First-principles data

Task: estimate the DFT-HSE06 result for substitutional Hg on the Ga site (Hg_Ga) in InGaZnO4 (indium gallium zinc oxide) [P2/m] (Ga and Zn ordered in rows, charge 0, spin 1/2, about Cs symmetry, nucleus: Ga with 5 O at 1.90 to 2.02 Å, 1.93 Å from the atom with the most spin).
Answer: e²qQ/h for ⁶⁹Ga 16.9 MHz, quadrupole asymmetry parameter 0.11, integrated spin magnetization in the atom's Voronoi volume -0.004 electrons, Ns↑ − Ns↓ in the atom's PAW sphere -0.002 electrons and atomic p spin population ρp (PAW sphere) -0.003 electrons

Task: estimate the DD-PBE0 on HSE06 geometries result for substitutional Cu on the Ga site (Cu_Ga) in wurtzite gallium(III) nitride [P63mc] (charge +1, spin 3/2, about C3v symmetry, nucleus: Ga with 4 N at 1.93 to 1.98 Å, 3.2 Å from the atom with the most spin, mean of 3 alike).
Answer: e²qQ/h for ⁶⁹Ga 12.6 MHz and integrated spin magnetization in the atom's Voronoi volume 0.002 electrons